Calculations on a single Ru adatom on Cu(111) with Sb in a quarter of its top layer with transition-state theory on RPBE with r2SCAN+rVV10's prefactor (remark: not checked against measurements; the adatom is metastable, as it's lower once it enters or rearranges the surface; the added element's arrangement is assumed) yield a rate per path of hopping in the easiest direction (25 °C) of 1.6e+06 s⁻¹, a rate per path of hopping in the easiest direction (100 °C) of 2.8e+07 s⁻¹, a rate per path of hopping in the easiest direction (250 °C) of 7.3e+08 s⁻¹ and a rate per path of hopping in the easiest direction (400 °C) of 4.4e+09 s⁻¹.